Calculations on VMo<sub>2</sub>(010) (space group Cmcm) (6.5 Å slab) with DFT-LDA (remark: doubtful: it includes the strain energy of another functional's geometry) yield a γ<sub>surf</sub> of 3.4 J/m2. With HSE06 hybrid DFT, we obtain for an Al dopant on a Ge site in Ta<sub>2</sub>Ge (space group Pnma) (1 in every 8 substituted) a ΔE<sub>sub</sub> of 0.5 eV. Calculations on ordered Si<sub>1.5</sub>Ge<sub>0.5</sub>C (space group Cm) with vdW-DF3-opt2 yield an average DOS within approximately ±0.2 eV of the Fermi level of 0.181 states/eV per atom. With r2SCAN meta-GGA, we obtain for a S dopant on an O site (site 1 of 5) in Ba<sub>2</sub>TiSnO<sub>6</sub> (space group Pmm2) (1 in every 24 substituted) a ΔE<sub>sub</sub> of 3.9 eV. With DFT-LDA, we obtain for In<sub>2</sub>Al<sub>2</sub>PAs<sub>3</sub> (space group Cmm2) a V/N of 24 A^3/atom. With HISS, we obtain for Ag<sub>2</sub>TlAsS<sub>4</sub> (space group I222) a computed electronic band gap of 2.1 eV. Calculations on a Cr dopant on a Ti site in ZrTiMoCu (space group F-43m) (1 in every 8 substituted) with DFT (PBEsol) (remark: doubtful) yield a total spin magnetic moment of the cell of 2.448 μ_B. With DFT (PBEsol), we obtain for a Pt dopant on an Au site in Li<sub>2</sub>AuSn<sub>2</sub> (space group Fddd) (1 in every 6 substituted) an average DOS within approximately ±0.4 eV of the Fermi level of 0.280 states/eV per atom.